DFT (r2SCAN) run on Y2Mg3Ga4 (Cmce, No. 64) finished: partial DOS of Y 4d states at E_F per eV and Y atom = 0.92, partial DOS of Ga 4s states at E_F per eV and Ga atom = 0.043, partial DOS of Ga 4p states at E_F per eV and Ga atom = 0.35
DFT (r2SCAN) run on AgAu2Sn6 (C2/m) finished: partial DOS of Ag 4d states at E_F per eV and Ag atom = 0.030, partial DOS of Au 5d states at E_F per eV and Au atom = 0.075, partial DOS of Sn 5s states at E_F per eV and Sn atom = 0.056, partial DOS of Sn 5p states at E_F per eV and Sn atom = 0.31